DFT results

## rutile tin(IV) oxide (space group #136), point defect F_O, charge state +1, free-carrier scattering neglected, directionally averaged
r2SCAN + T-matrix and Boltzmann transport results
remark: this method missed its lab check on dopants that give free carriers; the defect's scattering is probably a little low
lattice thermal conductivity at 300 K (1e17 defects/cm³): 47.1 W/(m K)
lattice thermal conductivity at 300 K (1e18 defects/cm³): 47.1 W/(m K)
lattice thermal conductivity at 300 K (1e19 defects/cm³): 46.7 W/(m K)
lattice thermal conductivity at 300 K (1e20 defects/cm³): 43.0 W/(m K)
lattice thermal conductivity at 300 K (1e21 defects/cm³): 28.4 W/(m K)

## BN (space group F-43m), P on B's site, neutral
PBEsol (partly with r2SCAN force constants) + T-matrix and Boltzmann transport results
remark: the same calculation in r2SCAN missed its lab check; from a small supercell, whose images affect the defect strongly
lattice thermal conductivity at 300 K (1e17 defects/cm³): 866 W/(m K)
lattice thermal conductivity at 300 K (1e18 defects/cm³): 846 W/(m K)
lattice thermal conductivity at 300 K (1e19 defects/cm³): 705 W/(m K)
lattice thermal conductivity at 300 K (1e20 defects/cm³): 365 W/(m K)
lattice thermal conductivity at 300 K (1e21 defects/cm³): 138 W/(m K)